First-principles data

PBEsol run on (11-20) ordered Ga0.75Al0.25As surface (No. 160), 8.0 Å thin film finished: mean distance to the nearest neighbour = 2.434 Å, distance between the film's outermost nuclei = 6.546 Å, shortest distance between two atoms = 2.419 Å
PBEsol run on (100) Si2CGe surface (No. 115), 8.7 Å thin film finished: mean distance to the nearest neighbour = 2.046 Å, distance between the film's outermost nuclei = 8.448 Å, shortest distance between two atoms = 1.831 Å
PBEsol run on IrO2 (P42/mnm), (001) surface, 6.3 Å film finished: mean distance to the nearest neighbour = 1.909 Å, distance between the film's outermost nuclei = 4.823 Å, shortest distance between two atoms = 1.885 Å
PBEsol run on (010) TiTaSi4 surface (No. 38), 7.1 Å thin film finished: mean distance to the nearest neighbour = 2.471 Å, distance between the film's outermost nuclei = 5.816 Å, shortest distance between two atoms = 2.371 Å
PBE run on sodium tantalum oxide (NaTaO3) (No. 63), (100) face, 14.4 Å thin film finished: mean distance to the nearest neighbour = 1.980 Å, distance between the film's outermost nuclei = 13.51 Å, shortest distance between two atoms = 1.797 Å
PBEsol run on (110) beta-tin surface (No. 141), 8.2 Å thin film finished: mean distance to the nearest neighbour = 2.967 Å, distance between the film's outermost nuclei = 6.179 Å, shortest distance between two atoms = 2.967 Å
LDA run on (100) TaW5 surface (No. 10), 5.5 Å thin film finished: mean distance to the nearest neighbour = 2.541 Å, distance between the film's outermost nuclei = 3.905 Å, shortest distance between two atoms = 2.496 Å
r2SCAN+D3(BJ) run on WSTe (No. 160), 2D sheet, 1L finished: mean distance to the nearest neighbour = 2.523 Å, height between the outermost atoms = 3.370 Å, lattice constant a = 3.349 Å
PBEsol run on Al3P2As (Imm2), (010) surface, 5.9 Å film finished: mean distance to the nearest neighbour = 2.361 Å, distance between the film's outermost nuclei = 4.292 Å, shortest distance between two atoms = 2.332 Å
LDA run on HfTiO4 (I-4m2), (100) surface, 3.9 Å film finished: mean distance to the nearest neighbour = 1.879 Å, distance between the film's outermost nuclei = 3.150 Å, shortest distance between two atoms = 1.769 Å
PBEsol run on (10-10) LiC6 surface (No. 191), 11.2 Å thin film finished: mean distance to the nearest neighbour = 1.511 Å, distance between the film's outermost nuclei = 9.829 Å, shortest distance between two atoms = 1.294 Å
r²SCAN run on (100) MgHg2Te3 surface (No. 119), 4.6 Å thin film finished: mean distance to the nearest neighbour = 2.754 Å, distance between the film's outermost nuclei = 3.045 Å, shortest distance between two atoms = 2.734 Å
PBE run on CaMgS2 (R-3m), (10-10) surface, 6.7 Å film finished: mean distance to the nearest neighbour = 2.509 Å, distance between the film's outermost nuclei = 6.913 Å, shortest distance between two atoms = 2.384 Å
r²SCAN run on (010) ordered TiNiGe0.5Si0.5 surface (No. 11), 5.5 Å thin film finished: mean distance to the nearest neighbour = 2.379 Å, distance between the film's outermost nuclei = 4.107 Å, shortest distance between two atoms = 2.253 Å
PBEsol run on AlTaO4 (Pbcn), (010) surface, 11.3 Å film finished: mean distance to the nearest neighbour = 1.838 Å, distance between the film's outermost nuclei = 10.07 Å, shortest distance between two atoms = 1.772 Å
PBE run on (11-20) δ′-niobium mononitride surface (No. 194), 6.0 Å thin film finished: mean distance to the nearest neighbour = 2.077 Å, distance between the film's outermost nuclei = 4.393 Å, shortest distance between two atoms = 2.016 Å